Computed values

compound & symmetry & case & observed & method & remark & result \\
\hline
FeAl$_3$Si$_2$(001) [Pbcn]/BaZrO$_3$(100) [Pm$\bar{3}$m] junction & - & - & - & r2SCAN+rVV10 & - & minimum interfacial distance 1.80 angstrom; potential step due to the interface dipole 4.31 eV \\
TaNi$_3$(100) [Pmmn] contact on GeSe(100) [Pnma] & - & - & - & r2SCAN+rVV10 with HSE06 band edges & this method failed a lab check: a barrier's change between two metals on one substrate & Schottky barrier Φ$_n$ 0.441 eV; Schottky barrier Φ$_p$ 0.891 eV \\
TiN(100) [Fm$\bar{3}$m] contact on Sr$_2$TiO$_4$(001) [I4/mmm] & - & - & - & r2SCAN+rVV10 with HSE06 band edges & this method failed a lab check: a barrier's change between two metals on one substrate & Schottky barrier Φ$_n$ 0.163 eV; Schottky barrier Φ$_p$ 3.37 eV \\
intermetallic NbW$_9$ & P2/m, no. 10 & (101) surface plane & - & r2SCAN & - & electron work function 4.34 eV \\
Xe(110) [Fm$\bar{3}$m]/InAs(110) [F$\bar{4}$3m] junction & - & - & - & r2SCAN+rVV10 & - & work of separation (WoS) 0.214 J/m^2; minimum interfacial distance 3.60 angstrom; potential step due to the interface dipole -0.538 eV \\
PbF$_2$(110) [Fm$\bar{3}$m]/PbS(110) [Fm$\bar{3}$m] junction, fit 2 & - & - & - & r2SCAN+rVV10 & - & work of separation (WoS) 0.648 J/m^2; minimum interfacial distance 2.65 angstrom; potential step due to the interface dipole -0.305 eV \\
CaS(100) [Fm$\bar{3}$m] on a Sr$_2$ZnN$_2$(001) [I4/mmm] substrate & - & - & - & r2SCAN+rVV10 with HSE06 band edges & - & barrier height for holes going from the film to the substrate -0.385 eV; barrier height for electrons going from the substrate to the film 1.39 eV \\
ZrRu(110) [Pm$\bar{3}$m]/AlGaN$_2$(010) [Pmc2$_1$] [wurtzite (10-10)] junction, fit 3 & - & - & - & r2SCAN+rVV10 & this method failed a lab check: work of separation & work of separation (WoS) 2.79 J/m^2 \\
NdPt$_2$(100) [Fd$\bar{3}$m]/ScAl$_3$(100) [Pm$\bar{3}$m] junction & - & - & - & r2SCAN+rVV10 & - & work of separation (WoS) 3.32 J/m^2; minimum interfacial distance 2.42 angstrom; CPD -0.112 eV \\
Be(0001)/wurtzite-structured BeO(11$\bar{2}$0) & - & - & - & r2SCAN+rVV10 & this method failed a lab check: a work of adhesion's change between two substrates & interfacial cleavage energy 0.550 J/m^2; adhesion energy W$_{ad}$ (capped at twice the metal's surface energy) 0.546 J/m^2; wetting angle θ 137 deg \\
I-42d CuGaS2(110) on F-43m GaP(110) & - & - & - & r2SCAN+rVV10 with HSE06 band edges & - & barrier height for holes going from the film to the substrate -0.181 eV; barrier height for electrons going from the substrate to the film -0.210 eV \\
Al(100) [Fm$\bar{3}$m]/TaB$_2$(10$\bar{1}$1) [P6/mmm] junction & - & - & - & r2SCAN+rVV10 & - & work of separation (WoS) 2.40 J/m^2; minimum interfacial distance 2.16 angstrom; CPD -0.00972 eV \\
ThN(111) [Fm$\bar{3}$m]/Mo$_2$N(001) [I4$_1$/amd] junction, fit 3 & - & - & - & r2SCAN+rVV10 & - & work of separation (WoS) 3.42 J/m^2; minimum interfacial distance 2.53 angstrom; CPD -0.0626 eV \\
Pmmn Cu3Sn(001) on P-3m1 SrZn2P2(10-11) & - & - & - & r2SCAN+rVV10 & - & minimum interfacial distance 2.49 angstrom; potential step due to the interface dipole 0.863 eV \\
Mg in contact with Si(110) & - & - & Mg on Si: Schottky barrier for electrons 0.4 eV (300 K), Schottky barrier for holes 0.56 eV (single crystal, (111) face, p-type, C-V) & r2SCAN with HSE06 band edges & - & Schottky barrier Φ$_n$ 0.478 eV; Schottky barrier Φ$_p$ 0.641 eV \\
MgO(100) [Fm$\bar{3}$m]/TlSe(211) [I4/mcm] junction & - & - & - & r2SCAN+rVV10 & - & work of separation (WoS) 0.444 J/m^2; minimum interfacial distance 2.45 angstrom; potential step due to the interface dipole -0.752 eV \\